Task: estimate the DD-r²SCAN result for P on Ge's site next to P on Ge's site in diamond-cubic Ge (Fd-3m) (net spin 0 μB at charge +2 and 1 μB at charge +1) (remark: the pair isn't bound at some charges; from an extrapolated curve; such values missed their lab check).
Answer: E(q = +1, Req of q = +2) − E(q = +1, Req of q = +1) 0.33 eV and SHR in charge state +1, from the geometry of charge state +2 21

Task: estimate the hybrid DFT (HSE06) result for a complex of Zn on the Ga site and Mg on the Ga site in gallium nitride (GaN) (charge 0, spin 1, about Cs symmetry, nucleus: N with 3 Ga at 1.92 to 1.94 Å and 1 Zn at 2.01 Å, 3.22 Å from the atom with the most spin, mean of 2 alike) (remark: probably depends on the cell's size).
Answer: ¹⁴N principal hyperfine coupling constant (smallest in magnitude) -0.48 MHz, intermediate-magnitude principal value of the ¹⁴N hyperfine tensor 0.89 MHz, principal ¹⁴N hyperfine coupling constant of largest magnitude 10.0 MHz and core contribution to A_iso(¹⁴N) -4.01 MHz

Task: estimate the r²SCAN+rVV10 result for a shorted metal-insulator-metal capacitor with TiC(110) electrodes and a wurtzite AlN(0001) dielectric (8 cation planes thick, rock-salt TiC strained to fit the film, single domain, planes counted from the interface that the polarization points away from) (remark: not checked against measurements; an electrode reconstructed; an interface reacted).
Answer: polar cation–anion offset (out of plane, cation plane no. 7) 0.58 angstrom and polar cation–anion offset (out of plane, cation plane no. 8) 0.60 angstrom

Q: What does r²SCAN+rVV10 give for the etch step (*Ge)2(*SiH)Ge• + SF4(g) → (*Ge)2(*SiH)GeF + SF3(g) (the dangling bond taking F from SF4) on Si0.5Ge0.5(100)-(2×1), with one H on each dimer atom (1.22 nm² cell) (remark: a structure isn't fully relaxed; one random arrangement of the alloy)?
A: The zero-point vibrational energy (ZPVE) correction to the reaction energy, with reactants and products at infinite separation is -0.06 eV.

Task: estimate the rev-vdW-DF2 result for a 4-atom Zn cluster on monolayer 1T-HfS2 (lowest form found, unreacted with the surface) (remark: the same calculation in r2SCAN+rVV10 missed its lab check).
Answer: −E_form per atom of the adsorbed cluster, relative to isolated adatoms (positive = stable) 0.32 eV, detachment energy of one atom to an isolated adatom 0.47 eV, energy per metal atom referenced to the bulk phase of the metal 0.62 eV, binding energy per atom relative to free atoms (positive = bound) 0.48 eV and E_frag (2 + 2 atoms, fragments adsorbed) 1.01 eV

Task: estimate the r²SCAN+rVV10 result for a Cl atom (bonded to 3 Ta of the surface) of the adsorbed product of the step TaCl5 → TaCl4* + Cl* on uncovered (110) face of tantalum (coverage 0.81 per nm²) (remark: the product may have lower forms).
Answer: shortest Cl–Ta bond length to the surface 2.52 angstrom, maximum Cl–Ta bond distance to the substrate 2.75 angstrom and height along the surface normal, measured from the adsorbate-free slab's topmost heavy atom 1.8 angstrom

Task: estimate the RPBE//r²SCAN+rVV10 result for the ligand transfer F* + CH3COOH → CH3COO* + HF, which hands CH3COO to a top Hf atom (originally bonded to 6 F) on HfF4(100) (1.52 nm² cell) (remark: r2SCAN+rVV10 missed its lab check on barriers; the product has a lower form).
Answer: effective barrier including desorption, defined as the largest rise from any state to a later state 1.23 eV

Task: estimate the r²SCAN-D4//ωB97X-D3(BJ) result for the reactant complex of the gas-phase ligand exchange NiCl2 + SiH3N(CH3)2 → Ni(N(CH3)2)Cl + SiH3Cl (triplet) (remark: not checked against measurements).
Answer: ΔH_298 with respect to the isolated reactants -117.9 kJ mol⁻¹

Task: estimate the rev-vdW-DF2 result for Hf_Se in free-standing monolayer 2H-MoSe2.
Answer: charge state with the lowest formation energy at midgap EF 0.00 e

Task: estimate the HISS result for a complex of a vacancy on the Ga sublattice and Be on the Ga site in gallium arsenide (GaAs) (net spin 0 μB at charge 0 and 1 μB at charge -1, in a metastable form at charge -1) (remark: the same atoms are lower as another defect; the spin is unsure; may be a broken-symmetry spin state; such values missed their lab check).
Answer: vertical luminescence energy for conduction-band electron capture, initial defect charge 0 0.91 eV, optical ionization energy (vertical) for electron detrapping from charge -1 1.49 eV, vertical emission energy for radiative capture of a hole by the defect in charge state -1 0.22 eV and vertical optical ionization energy, hole to the valence band, initial charge state 0 0.80 eV

Q: What does RPBE on r²SCAN geometries give for Al diffusing by the vacancy mechanism in hafnium diboride (HfB2) (P6/mmm) (on Hf's site, paired with a vacancy of Hf) (remark: not checked against measurements; may not be converged with the cell's size)?
A: The solute–vacancy binding enthalpy at 0 K (positive when the pair is bound) is -0.01 eV.

Q: What does r²SCAN+rVV10 on rescaled rev-vdW-DF2 geometries give for a layer of atomic O on the Co/Si-terminated CoSi2(110) surface (9.9 O atoms/nm²) (remark: the same calculation in rev-vdW-DF2 missed its lab check on pure metals)?
A: The mean adsorption energy per adsorbed O atom with respect to gaseous H2O minus H2, negative = exothermic is -1.38 eV.